Calculated properties

hydroxylated (-111) face of monoclinic-phase ZrO2 bearing 4.5 bridging OH groups per square nanometer, surface Zr atom (bonded to 6 O, and to N of the adsorbate; 1.2 Å below the adsorbate-free surface's top heavy atom) beside the adsorbed product of the step O-Zr(NEtMe)3* + H2O → O-Zr(NEtMe)2(OH)* + HNEtMe (earlier: Zr(NEtMe)4 binds at O-H and loses NEtMe as HNEtMe), adsorbed at a surface density of 0.75 × 10¹⁴ per cm² by PBEsol ΔSCF on r2SCAN+rVV10 geometries (remark: its lab check passed, but had no case like this; the product may have lower forms; less sure for a transition metal in a compound) → ΔEB(Zr 3d5/2) relative to the substrate line 0.15 eV